## Co1 Ir1 Mg1 Zr1 (F$\bar{4}$3m, cubic), Pt on the Co site, 1-in-8 replacement
r²SCAN results
mean density of states in a window of roughly ±0.4 eV centred on E$_{F}$: 0.465 states/eV per atom
DOS spin polarization near E$_{F}$: -4.40 %
largest on-site spin moment: 1.337 μ_B

## Nb2 V1 W9 (Immm, orthorhombic)
BLYP results
remark: doubtful: the average over energy may be far from the value at the Fermi level itself, and can even change the other way
mean density of states in a window of roughly ±0.4 eV centred on E$_{F}$: 0.454 states/eV per atom

## P1 Rh4 Si1 (R$\bar{3}$m, rhombohedral), Sb on the P site, 1-in-4 replacement
r²SCAN+D3(BJ)-ATM results
mean density of states in a window of roughly ±0.4 eV centred on E$_{F}$: 0.513 states/eV per atom

## La3 P1 Se2 (Immm, orthorhombic), neutral La monovacancy (site 1 of 2), supercell of 30 atoms
TASK results
mean density of states in a window of roughly ±0.4 eV centred on E$_{F}$: 0.378 states/eV per atom